Calculated properties

BeO2 [Pa-3], +2% biaxial strain in the (001) plane; r2SCAN+D3(BJ)-ATM; energy difference ΔE with respect to the unstrained lattice 5.679 meV atom⁻¹; mean biaxial stress (tension positive) 6.688 GPa
Ba₂SnPbO₆ [R3, #146]; PBEsol (remark: doubtful); orientationally averaged effective hole mass (harmonic average) 2.212 mₑ
Hf₃SSe₂Te₃ [P3m1, #156]; rev-vdW-DF2 (remark: doubtful: it includes the strain energy of another functional's geometry); formation energy per atom -1.15 eV/atom
Mo₂S₃Se [Pm, #6]; HSE06+D3(BJ); average volume per atom 17.1 Å3/atom
Mg2Cd3S3Se2 [R3m]; PBEsol (remark: doubtful); static dielectric constant ε0 9.0
PdSn₂ [Fm3̄m, #225]; r2SCAN; DOS within ~0.2 eV of EF 0.362 states/eV per atom; mean Fermi speed 10.25 10⁵ m/s; direction-averaged ωp 6.676 eV; direction-averaged resistivity scaling figure of merit (ρ0λ) 11.80 10⁻¹⁶ Ω m²
CuZnBi [F4̄3m, #216]; HSE06 (remark: without LO-TO splitting); highest Γ-point phonon frequency 149 1/cm
InAlO₃ [R3m, #160], at 12 GPa; HSE06; calculated Eg (direct) 4.604 eV
Ba2AlTaO6 [P4/mmm]; r2SCAN; calculated Eg (direct) 1.732 eV
Rb₄SSe [P4/mmm, #123], (001)-plane biaxial strain: +1%, cell clamped out of plane; HSE03+SOC; calculated band gap Eg 2.46 eV
CuNiH₃ [Pm3̄m, #221]; r2SCAN; formation energy per atom 0.18 eV/atom
Sc₃HfCu₂ [P4/mmm, #123]; PBEsol; average volume per atom 18.4 Å3/atom